DFT results

Zr3Ge2Sn in P3m1
functional: HISS
calculated band gap Eg: 0.00 eV

CdZnGe2Bi4 in I-4, -4.5% isotropic strain within the (001) plane
functional: HSE06
calculated band gap Eg: 0.00 eV